formula  symmetry  system  theory  remark  result
Ir2Ni  Immm, orthorhombic  (100) surface, 12.1 Å film  DFT-HSE06  -  DOS within ~0.2 eV of EF 0.786 states/eV per atom
PdAuAg  C2, monoclinic  -  r2SCAN+SOC  -  DOS within ~0.2 eV of EF 0.304 states/eV per atom
Pd4Ni2Ge2Si  Amm2  -  N12  -  DOS within ~0.2 eV of EF 0.263 states/eV per atom
Ti3GeC  Cmcm  (110) surface, 6.0 Å film  HSEsol  -  DOS within ~0.2 eV of EF 0.411 states/eV per atom
Zr3Ti2Zn  -  (110) film, about 9 Å thick, with Mn for the outermost Ti  DFT-r2SCAN  -  DOS within ~0.2 eV of EF 0.911 states/eV per atom
W4Ni9  R-3m, rhombohedral  (10-11) surface, 3.9 Å film  DFT-r2SCAN  -  DOS within ~0.2 eV of EF 1.298 states/eV per atom
Pt2Pd4In  C2/m, monoclinic  (001) surface, 12.5 Å film  DFT-PBEsol  -  DOS within ~0.2 eV of EF 0.984 states/eV per atom
SrAuP  I41md, tetragonal  (100) surface, 10.7 Å film  DFT-PBEsol  -  DOS within ~0.2 eV of EF 0.277 states/eV per atom
Ti6NO2  P-31m  -  r2SCAN+D3(BJ)  -  DOS within ~0.2 eV of EF 0.624 states/eV per atom
RhPt2Zn  -  (100) surface slab, about 8 Å thick ({110} on the underlying tetragonal axes), with Ni for the outermost Pt  DFT-r2SCAN  -  DOS within ~0.2 eV of EF 1.144 states/eV per atom
NbWGe2Si2  C2/m, monoclinic  (100) surface, 4.1 Å film  DFT-PBEsol  -  DOS within ~0.2 eV of EF 0.874 states/eV per atom
CaRu4Sn6  I-42m  (001) surface, 14.7 Å film  r2SCAN+SOC  -  DOS within ~0.2 eV of EF 0.695 states/eV per atom
HfTaAu  P4/nmm, tetragonal  (100) surface, 5.1 Å film  DFT-HSE06  -  DOS within ~0.2 eV of EF 0.655 states/eV per atom
La6BiSe5  C2/m, monoclinic  (010) surface, 6.5 Å film  DFT-r2SCAN  -  DOS within ~0.2 eV of EF 0.588 states/eV per atom
Mg2IrAl3  P63/mmc, hexagonal  (10-10) surface, 9.1 Å film  MS-PBEl  -  DOS within ~0.2 eV of EF 0.417 states/eV per atom
GeSiC  Cm  (010) surface, 8.3 Å film  DFT-HSE06  doubtful: the cell may not be fully relaxed  DOS within ~0.2 eV of EF 0.254 states/eV per atom
Ta2CN  P-6m2, hexagonal  (11-20) surface, 4.5 Å film  r2SCAN+SOC  -  DOS within ~0.2 eV of EF 0.649 states/eV per atom
VPtGa  I4mm, tetragonal  -  DFT-PBEsol  -  DOS within ~0.2 eV of EF 0.818 states/eV per atom; average electron speed at the Fermi level 2.334 10⁵ m/s; arithmetic mean of the Voigt and Reuss shear moduli 83.03 GPa; E_VRH 219.2 GPa; elastic constant C11 356.4 GPa; elastic constant C12 94.95 GPa
PdCu5Zn6  Cmmm, orthorhombic  (010) surface, 5.7 Å film  HISS  -  DOS within ~0.2 eV of EF 0.272 states/eV per atom
In2GeSTe2  I4mm  -  DFT-r2SCAN  -  DOS within ~0.2 eV of EF 0.442 states/eV per atom
La3GeS2  P-3m1, trigonal  (11-20) surface, 4.2 Å film  DFT (LDA)  doubtful  DOS within ~0.2 eV of EF 0.463 states/eV per atom
CaPd2Sb  Pnma  (100) surface, 11.3 Å film  DFT-HSE06  -  DOS within ~0.2 eV of EF 0.424 states/eV per atom
MgRh4Ge6  I-42m, tetragonal  (001) surface, 13.6 Å film  rev-vdW-DF2  -  DOS within ~0.2 eV of EF 0.351 states/eV per atom
Ti5Rh4Pt  P4/mmm  (110) surface, 4.1 Å film  r2SCAN+SOC  -  DOS within ~0.2 eV of EF 0.990 states/eV per atom
CaPd2Sn  P63/mmc, hexagonal  (10-10) surface, 3.9 Å film  vdW-DF-C09  doubtful  DOS within ~0.2 eV of EF 0.632 states/eV per atom
Sc4FeBi  C2/c, monoclinic  (001) surface, 7.7 Å film  DFT-r2SCAN  -  DOS within ~0.2 eV of EF 0.954 states/eV per atom
EuAu2Ge2  I4/mmm, tetragonal  (100) surface, 4.4 Å film  DFT-HSE06  -  DOS within ~0.2 eV of EF 0.410 states/eV per atom; spin polarization near the Fermi level 5.78 %; largest local magnetic moment (spin contribution) 7.023 μ_B
NbW4Mo  P3m1, trigonal  (11-20) surface, 4.5 Å film  DFT-HSE06  -  DOS within ~0.2 eV of EF 0.839 states/eV per atom
ScNiCu  I4mm, tetragonal  -  DFT-r2SCAN  -  DOS within ~0.2 eV of EF 0.712 states/eV per atom; average electron speed at the Fermi level 3.427 10⁵ m/s
ScZrRuCo  F-43m, cubic  (110) surface, 6.7 Å film  DFT-r2SCAN  doubtful  DOS within ~0.2 eV of EF 0.978 states/eV per atom
CaNi2  P63/mmc, hexagonal  (10-10) surface, 13.0 Å film  HSE03  -  DOS within ~0.2 eV of EF 0.639 states/eV per atom
MgPt5Al2  I4/mmm, tetragonal  (100) surface, 6.0 Å film  DFT-HSE06  doubtful  DOS within ~0.2 eV of EF 0.367 states/eV per atom